Computed values

Formula & Symmetry & Method & Volume per atom [Å³ per atom] \\
\hline
HfTiO4 & #13 & PBE+U & 13 \\